amorphous SiO2 with 4.1 Si-CH3 per nm², C atom (bonded to 3 H and C; one of 4 alike) of intact adsorbed Hf(OEt)4, coverage 0.34 per nm² by HSE06 ΔSCF on r²SCAN+rVV10 geometries (remark: its lab check passed, but had no case like this; one small patch, and a learned potential made the glass) → C 1s binding energy (referenced to the vacuum level of the adsorbate-free surface, calibrated to one measured line) 289.43 eV
hydroxylated (-111) face of monoclinic-phase HfO2 bearing 2.3 terminal and 2.3 bridging OH groups per square nanometer, C atom (in C16H40N4Ta; bonded to 3 H and C; one of 9 alike) of reacted Ta(NtBu)(NEt2)3 (turned into C16H40N4Ta (with H from the slab, on O)), adsorbed at a surface density of 0.57 × 10¹⁴ per cm² by HSE06 ΔSCF on r²SCAN+rVV10 geometries (remark: its lab check passed, but had no case like this; other products may be lower) → C 1s binding energy (referenced to the vacuum level of the adsorbate-free surface, calibrated to one measured line) 289.86 eV